{"compound": "amorphous SiO2 surface with an OH density of 4.1 nm⁻²", "system": "bis(acetylacetonato)dicarbonylruthenium adsorbed, 1.45 nm² supercell, gas pressure 10 Pa", "method": "transition-state theory on HSE06-D3(BJ)//r2SCAN+rVV10", "remark": "not checked against measurements; one patch of a glass that a learned potential made; the slab has a lower form", "log10 of the equilibrium fractional coverage by the intact molecule at 250 °C, ignoring reactions": -4.0}
{"compound": "bare Ru(0001) slab", "system": "MoCl5 adsorbed on a full inhibitor layer of aniline (bound by aniline → C6H6N* + ½ H2; 1.9 per nm²), less one molecule per cell,, 1.57 nm² supercell, gas pressure 10 Pa", "method": "transition-state theory on optB88-vdW//r2SCAN+rVV10", "remark": "not checked against measurements; with estimated vibrations", "log10 of the equilibrium fractional coverage by the intact molecule at 400 °C, ignoring reactions": 0.0}
{"compound": "amorphous Al2O3 surface with an OH density of 7.2 nm⁻²", "system": "(benzene)(1,3-cyclohexadiene)ruthenium adsorbed, 1.11 nm² supercell, gas pressure 10 Pa", "method": "transition-state theory on r2SCAN+rVV10", "remark": "not checked against measurements; includes a surface proton's move; one patch of a glass that a learned potential made; the slab has a lower form", "log10 of the equilibrium fractional coverage by the intact molecule at 250 °C, ignoring reactions": -5.1}
{"compound": "a-Si3N4 surface bearing 4.3 NH2 groups and 4.3 NH groups per nm²", "system": "tricarbonyl(trimethylenemethane)ruthenium adsorbed on a full inhibitor layer of methanesulfonic acid (bound by MeSO3H + NH2* → CH3SO3* + NH3; 3.4 per nm²), less one molecule per cell,, 1.16 nm² supercell, gas pressure 10 Pa", "method": "transition-state theory on r2SCAN+rVV10", "remark": "not checked against measurements; one patch of a glass that a learned potential made; the slab has a lower form; with estimated vibrations", "log10 of the equilibrium fractional coverage by the intact molecule at 250 °C, ignoring reactions": -8.0}